First-principles data

## Cd4Bi (P-3m1)
PET-OMat-S (machine-learned potential) results
formation energy: 0.06 eV/atom

## beta-digallium triselenide (#9)
OFR2 results
formation energy: -0.63 eV/atom
lab value: Ga2Se3 (phase not stated): formation enthalpy = -406 kJ/mol

## monoclinic Sn3Si2Ge2C3 (#8)
SG4 results
formation energy: 0.43 eV/atom

## tetragonal Mn3PtC (#115)
HSE06 results
remark: doubtful
formation energy: -0.24 eV/atom

## tetragonal NaMgAsO4 (#82)
SCAN results
remark: doubtful: it includes the strain energy of another functional's geometry
formation energy: -2.14 eV/atom

## Ti5Cu3 (P-4m2)
vdW-DF results
remark: doubtful: it includes the strain energy of another functional's geometry
formation energy: 0.01 eV/atom

## tetragonal Au2CuAgIn8 (#139)
BLYP results
formation energy: -0.10 eV/atom

## triclinic potassium tribromide (#2)
PET-OMAD-S (machine-learned potential) results
formation energy: -1.05 eV/atom

## HfTiSi (P4/nmm)
PBEsol results
formation energy: -0.79 eV/atom

## trigonal Ga3BN3As (#156)
MACE-MPA-0 (machine-learned potential) results
formation energy: -0.13 eV/atom

## trigonal SrCoO2 (#152)
rev-vdW-DF2 results
remark: doubtful: it includes the strain energy of another functional's geometry
formation energy: -1.86 eV/atom

## monoclinic Hg2Te2SeS3 (#8)
r²SCAN+D4 results
remark: doubtful: it includes the strain energy of another functional's geometry
formation energy: -0.11 eV/atom